DFT results

| compound | system | method | remark | workfunction [eV] |
|---|---|---|---|---|
| Sn2Pt2S4Te3Se | sheet, +1.5% uniaxial strain along a shortest lattice vector | HSEsol | doubtful: the step to a band edge, which was taken from another method's bands, may not hold here | 5.0 |
| TiReS4 | 2D form | GGA-PBEsol | - | 5.8 |
| HfZrNbSe6 | sheet, +1.5% biaxial strain in its plane | WC | - | 5.2 |
| manganese(III) chloride (MnCl3) | 2D form | r²SCAN | doubtful | 6.9 |
| HfSnSe4 | 2D form, fixed HfSnS4 cell | GGA-PBEsol | - | 5.5 |
| iron(II) sulfide (FeS) | 2D form | MS2 | - | 4.9 |
| Re3S5Se | 2D form, fixed W3S5Se cell | GGA-PBEsol | doubtful | 4.3 |
| WReTe4 | 2D form | GGA-PBE | - | 4.4 |
| Ti2Si2S4TeSe3 | 2D form | rSCAN | doubtful | 5.5 |
| chromium diselenide (CrSe2) | 2D form | PBE+rVV10L | - | 5.6 |
| TaWSe4 | 2D form, fixed TaWS4 cell | GGA-PBEsol | - | 5.4 |
| Zr2WTiSe8 | sheet | r²SCAN | - | 5.2 |